Calculated properties

DFT-r2SCAN run on Ga2Pd6Sr3 in #229 finished: formation energy per atom = -0.70 eV/atom
r2SCAN+rVV10 run on BaNiRhSr in #160 finished: partial DOS of Ba 5d states at EF per eV and Ba atom = 0.30, partial DOS of Sr 4d states at EF per eV and Sr atom = 0.26, partial DOS of Ni 3d states at EF per eV and Ni atom = 0.73, partial DOS of Rh 4d states at EF per eV and Rh atom = 0.64
DFT-r2SCAN run on Pd9ScTi2 in #123 finished: modulus of rigidity (G) = 88.2 GPa, Young's modulus (Y) = 228 GPa, Poisson coefficient = 0.29, mass density = 10.1 g/cm^3, bulk modulus under hydrostatic loading = 184 GPa, universal anisotropic index = 0.39
DFT-r2SCAN run on AlLiSi2Th in #119 finished: reflection dip wavelength λ_dip = 430 nm, reflectance R(λ_dip) = 49 %
r2SCAN+rVV10 shifted to the HSE06 gap run on Br6CsK3Tl2 in #12 finished: direct-transition absorption onset at α = 1 × 10⁴ cm⁻¹ = 4.60 eV, calculated absorption onset relative to the band gap = 0.06 eV, direct-transition absorption onset at α = 10 × 10⁴ cm⁻¹ = 5.02 eV, direct absorption coefficient at 589 nm = 0.00 per μm, ideal solar cell efficiency η (thickness L = 0.5 μm, direct absorption) = 0.0 %
r2SCAN+rVV10 run on AsBr5Sr4 in #12 finished: mean atoms-in-molecules (AIM) charge on Sr = 1.53 e, mean atoms-in-molecules (AIM) charge on As = -2.01 e, mean atoms-in-molecules (AIM) charge on Br = -0.82 e
r2SCAN+rVV10 run on C7H17NaO10 in P21 finished: V/N = 8.0 A^3/atom
DFT-r2SCAN run on Au3Ba2InSn4 in #115 finished: unscreened Drude plasma frequency ħω_p = 4.09 eV, smallest principal Drude plasma energy ħω_p = 2.57 eV, lowest plasmon energy = 11.20 eV, Q_LSP (−ε′/ε″) at 633 nm = 0.02, solar absorptance αs (opaque) = 42 %, daylight transmittance of a 10 nm film = 25 %